| Formula | Symmetry | Method | States at the Fermi level per eV per atom of its element (Ti 3d) | States at the Fermi level per eV per atom of its element (Pd 4d) |
|---|---|---|---|---|
| tetragonal PdTi₇ | I4/mmm | r2SCAN | 0.61 | 0.19 |